DFT results

Formula  Space group  Case  Theory  Ionization potential [eV]
trigonal As2 Bi1 Y3 (101̄0)  P3̄m1, no. 164  7.2-Å-thick slab  WC  3.91
I2 O1 Ta1  -  atomically thin sheet  HISS  5.96